Simulation summary

Within r2SCAN, Fr2(O2)F6 in P1 is found to have an energy of formation of -1.21 eV/atom.
Within r2SCAN, HfPtRh$_2$ in P4/mmm, No. 123 is found to have an energy of formation of -0.95 eV/atom.
InMg$_2$Zn in P4/mmm, No. 123 was studied in r2SCAN, where its energy of formation equals -0.09 eV/atom.
RuTe$_3$Y$_4$ in Cmmm, No. 65 was studied in r2SCAN+rVV10, where its energy of formation equals -1.23 eV/atom.
Within r2SCAN, GaNi$_5$Sc$_{12}$ in Immm, No. 71 is found to have an energy of formation of -0.38 eV/atom.
Sr2CuTeS5 in Cmc21 was studied in r2SCAN, where its energy of formation equals -1.10 eV/atom.
Within r2SCAN, AgLa$_3$Rh in Cmcm, No. 63 is found to have an energy of formation of -0.45 eV/atom.
CF$_3$I in Cmce, No. 64 was studied in r2SCAN+rVV10, where its energy of formation equals -1.33 eV/atom.
YNi4Ga in Cmmm was studied in r2SCAN, where its energy of formation equals -0.47 eV/atom.
CoNiTa$_4$ in I422, No. 97 was studied in r2SCAN, where its energy of formation equals -0.22 eV/atom.
In$_8$IrSr$_2$ in P4/mmm, No. 123 was studied in r2SCAN, where its energy of formation equals -0.40 eV/atom.
Within r2SCAN+U, As$_2$BaO$_8$V in P2$_1$/c, No. 14 is found to have an energy of formation of -2.13 eV/atom.
AgSe$_3$TlU in Cmcm, No. 63 was studied in r2SCAN+rVV10, where its energy of formation equals -0.97 eV/atom.
BNb$_3$P in Cmcm, No. 63 was studied in r2SCAN, where its energy of formation equals -0.81 eV/atom.
As$_2$K$_2$S$_6$Sn in P$\bar{3}$, No. 147 was studied in r2SCAN+rVV10, where its energy of formation equals -0.74 eV/atom.
AsLa$_4$Se$_2$Te in P2/m, No. 10 was studied in r2SCAN+rVV10, where its energy of formation equals -2.07 eV/atom.
CaNiAl in Pnma was studied in r2SCAN, where its energy of formation equals -0.34 eV/atom.
Within r2SCAN, Nb3C in Pmmn is found to have an energy of formation of -0.36 eV/atom.
Within r2SCAN+rVV10, Na2HgGeBr6 in R3 is found to have an energy of formation of -1.02 eV/atom.
Within r2SCAN+U+rVV10, MnSn2Cl6 in P42/mnm is found to have an energy of formation of -1.24 eV/atom.
Within r2SCAN, Mg$_2$Pt$_3$Sc in P4/mmm, No. 123 is found to have an energy of formation of -1.06 eV/atom.
Within r2SCAN, As$_2$MgPd$_5$ in C2/m, No. 12 is found to have an energy of formation of -0.40 eV/atom.
Within r2SCAN, HfO$_{12}$S$_3$Zn in R3c, No. 161 is found to have an energy of formation of -1.89 eV/atom.
PuCm$_2$O$_6$ in P$\bar{3}$m1, No. 164 was studied in r2SCAN, where its energy of formation equals -3.27 eV/atom.